- YTaGe in I4/mmm, no. 139, hafnium-on-tantalum substitution, sublattice concentration 1/10: HSE06 density of states within about 0.4 eV of the Fermi level 0.691 states/eV per atom
- YCu2Sb2S2O4 in I4/mmm: HISS density of states within about 0.4 eV of the Fermi level 0.190 states/eV per atom
- LaAg$_2$Zn$_{10}$ in P$\bar{1}$, no. 2, neutral zinc monovacancy (next to 2 Ag, 1 La and 11 Zn), simulation box of 26 atoms: PBEsol (remark: doubtful) density of states within about 0.4 eV of the Fermi level 0.389 states/eV per atom
- γ-Nb$_5$Si$_3$, tungsten-on-silicon substitution, with 16.7% tungsten: HSE06 density of states within about 0.4 eV of the Fermi level 0.540 states/eV per atom
- ZrFe$_4$Ge$_2$ in P4$_2$/mnm, no. 136: PBEsol density of states within about 0.4 eV of the Fermi level 0.931 states/eV per atom, spin polarisation near the Fermi level -0.05 %, shear modulus (Hill average) 91.91 GPa, Young's modulus (Hill average) 238.9 GPa, elastic constant C11 267.8 GPa, elastic constant C12 167.2 GPa
- WPO$_5$ in C2/c, no. 15, sulfur-on-oxygen substitution (site 1 of 3), sublattice concentration 1/20: r2SCAN-L density of states within about 0.4 eV of the Fermi level 0.335 states/eV per atom
- Chevrel-phase YMo$_6$S$_8$ in R$\bar{3}$, no. 148, neutral yttrium on the molybdenum site, simulation box of 30 atoms: PBEsol (remark: doubtful: the average over energy may be far from the value at the Fermi level itself, and can even change the other way) density of states within about 0.4 eV of the Fermi level 0.288 states/eV per atom
- Ti$_3$RuPd$_4$ in P4/mmm, no. 123, neutral oxygen interstitial, simulation box of 32 atoms: r²SCAN density of states within about 0.4 eV of the Fermi level 0.511 states/eV per atom
- Hf$_2$PdCu$_2$ in P4/mbm, no. 127, silver-on-palladium substitution, sublattice concentration 1/6: r2SCAN+rVV10 density of states within about 0.4 eV of the Fermi level 0.704 states/eV per atom
- Pt$_2$Te$_3$ in C2/m, no. 12, germanium-on-platinum substitution (next to 3 Pt and 3 Te), sublattice concentration 1/12: r2SCAN+SOC density of states within about 0.4 eV of the Fermi level 0.358 states/eV per atom
- MoPd$_{12}$Au$_3$ in P4/mmm, no. 123, neutral palladium monovacancy (site 2 of 5), simulation box of 32 atoms: r²SCAN density of states within about 0.4 eV of the Fermi level 1.035 states/eV per atom
- TaCrGa in C2/m, no. 12, manganese-on-chromium substitution, sublattice concentration 1/12: PBEsol density of states within about 0.4 eV of the Fermi level 0.770 states/eV per atom
- Ag$_4$GeSb$_3$Te$_8$ in R$\bar{3}$m, no. 166, bromine-on-tellurium substitution (next to 3 Ag and 3 Sb), sublattice concentration 1/16: r²SCAN density of states within about 0.4 eV of the Fermi level 0.244 states/eV per atom
- Ca$_2$Zn$_2$SiGe in P$\bar{6}$m2, no. 187: PBEsol (remark: doubtful: the average over energy may be far from the value at the Fermi level itself, and can even change the other way) density of states within about 0.4 eV of the Fermi level 0.255 states/eV per atom
- omega-phase Ti, substitutional aluminum impurity (14-fold site), sublattice concentration 1/36: PBEsol density of states within about 0.4 eV of the Fermi level 1.106 states/eV per atom
- Pd$_9$AuIn$_2$ in P4/mmm, no. 123: SCAN+rVV10 density of states within about 0.4 eV of the Fermi level 0.812 states/eV per atom
- Pt$_4$NiCu$_{11}$ in Fmmm, no. 69: HSE12s density of states within about 0.4 eV of the Fermi level 0.296 states/eV per atom
- C15 ZrCo2 in Fd-3m, neutral Zr vacancy, 24-atom cell: LDA density of states within about 0.4 eV of the Fermi level 1.372 states/eV per atom
- W$_2$MoAl in Ama2, no. 40, niobium-on-molybdenum substitution, sublattice concentration 1/8: r2SCAN+rVV10 density of states within about 0.4 eV of the Fermi level 0.361 states/eV per atom
- V6RhPt in Pm-3, Co substituting for Rh, 1 in 4: TPSS density of states within about 0.4 eV of the Fermi level 1.154 states/eV per atom
- NpNi2 in C2/m, La substituting for Np, 1 in 12: LDA density of states within about 0.4 eV of the Fermi level 1.922 states/eV per atom, spin polarisation near the Fermi level 1.09 %, net spin moment of the cell 3.61 μB, largest spin moment on one atom 2.902 μB
- Y$_6$AsSb$_5$ in C2/m, no. 12, neutral antimony monovacancy (site 1 of 3), simulation box of 36 atoms: r²SCAN density of states within about 0.4 eV of the Fermi level 0.214 states/eV per atom
- B2 RhAl: WC density of states within about 0.4 eV of the Fermi level 0.336 states/eV per atom
- CrTiZrN$_3$ in I4mm, no. 107, neutral nitrogen monovacancy (next to 4 Cr, 1 Ti and 1 Zr), simulation box of 30 atoms: PBEsol density of states within about 0.4 eV of the Fermi level 0.443 states/eV per atom, spin polarisation near the Fermi level -2.17 %, net spin moment of the cell 10.75 μB, largest spin moment on one atom 2.104 μB